Calculated properties

- Rb2ZnH4 (I4/mmm): HSE06+BSE index of refraction at 589 nm (excitons included) 2.412
- Fe3Co3Ni2 (P4mm), on the lattice of Fe3Co3Pt2: PBEsol+DMFT max. long-lived d moment (PM state) 2.545 μ_B, maximum equal-time d-shell moment 2.768 μ_B
- tetragonal Fe2USi2 (I4/mmm): PBEsol elastic modulus C13 116.5 GPa, elastic modulus C33 336.8 GPa, elastic modulus C44 113.8 GPa, largest atomic spin magnetic moment 0.418 μ_B, Poisson's ratio ν_H in the Hill approximation 0.310
- monoclinic Li4La4SiGe3 (C2): PBEsol E_form -0.45 eV atom⁻¹
- tetragonal BiHfMg (P4/nmm): PET-OMat-S (machine-learned potential) (remark: without LO-TO splitting) highest phonon wavenumber at q = 0 (without LO–TO splitting) 229 cm-1
- tetragonal CoRu4V5 (P4/mmm), biaxially strained by -1.5% in the (001) plane: PBEsol N(E) within ~0.2 eV of E_F 1.409 states/eV per atom, spin polarisation of the electronic states near the Fermi level 0.65 %, largest atomic spin magnetic moment 1.168 μ_B, energy relative to the unstrained structure 5.902 meV atom⁻¹, mean biaxial stress (tension positive) -3.683 GPa
- orthorhombic PdHf (Pmma): LDA (remark: doubtful: it relaxed to a cell whose proportions differ from the given one's by over 8%) N(E) within ~0.4 eV of E_F 0.831 states/eV per atom
- trigonal NiRbO6I (P312): PBEsol+U CBM effective mass 2.87 m_0
- monoclinic C2H4P4 (Cc), at 1.5 gigapascals: HSE06+D3 V/N 14.8 Å³ per atom
- orthorhombic Al5GaCo6 (Cmmm), biaxially strained by -0.5% in the (001) plane: HISS N(E) within ~0.4 eV of E_F 0.234 states/eV per atom
- orthorhombic TaAsTe (Immm): PBEsol N(E) within ~0.2 eV of E_F 0.517 states/eV per atom
- trigonal Sn3S2Se2Te2 (P3m1): HSE06+D3(BJ) N(E) within ~0.2 eV of E_F 0.130 states/eV per atom
- rutile GeO2: GLLB-SC m_h* (harmonic average over directions) 1.484 m_0
- rhombohedral Ni3Ba (R-3m), biaxially strained by +3% in the (0001) plane: r²SCAN V/N 20.2 Å³ per atom
- triclinic PtHfSe4 (P1): rev-vdW-DF2 E_form -0.80 eV atom⁻¹
- hexagonal GaNiTi4N2 (P-6m2): PET-OMat-S (machine-learned potential) min. optical phonon freq. at Γ (imag. as negative) 82.32 cm-1